Simulation summary

compound & space group & system & functional & remark & diffusion barrier at +2% equibiaxial strain in the (001) plane [eV] \\
\hline
wurtzite AlN & P63mc & B migration by the vacancy mechanism, path: the lowest for long-range travel within one plane, on Al's site, paired with a vacancy of Al, charge -3 & r2SCAN & a rival form or path lies close; it may have changed its form; not checked against measurements & 2.130 \\